DFT results

r2SCAN run on La12PdAuIn4 (P-62m), -2.25% biaxial strain in the (0001) plane, other dimensions held finished: mean nearest-neighbour distance = 3.192 Å, d_min(In–first shell) = 3.350 Å, longest center-to-vertex distance in the In coordination polyhedron = 3.669 Å
HSE06+D3 run on orthorhombic antimony selenide (Pnma, orthorhombic), +3% shear deformation between [001] and [010] finished: mean nearest-neighbour distance = 2.620 Å, d_min(Se–first shell) = 2.580 Å, longest center-to-vertex distance in the Se coordination polyhedron = 2.790 Å